| Compound | Case | Functional | Result |
|---|---|---|---|
| Ge- and Ce-codoped o-Hf0.5Zr0.5O2 (Pca2₁), Ge at 6.25% and Ce at 6.25% of the cation sublattice | stress-free, one quasi-random Hf14Zr14Ge2Ce2O64 cell | r2SCAN+rVV10 | effective coordination number of Ce 6.5; mean bond length of Ce 2.251 Å; effective coordination number of O 3.2; mean bond length of O 2.117 Å |
| antipolar orthorhombic (Pbca) Hf0.5Zr0.5O2 with Ce on 12.5% of the cation sites | clamped to the polar phase's (111) plane at -2% biaxial strain, in its own lowest orientation, one quasi-random Hf14Zr14Ce4O64 cell | r2SCAN+rVV10 | effective coordination number of Ce 6.8; mean bond length of Ce 2.256 Å; effective coordination number of Hf 6.8; mean bond length of Hf 2.127 Å; effective coordination number of Zr 6.8; mean bond length of Zr 2.140 Å |